Calculated properties

- ordered Mg0.5Zn0.5O (Pmn21), -2% [010] uniaxial strain: MACE-MPA-0 (machine-learned potential) minimum optical phonon frequency ω_min at the Γ point (imaginary modes negative) 107.5 cm^-1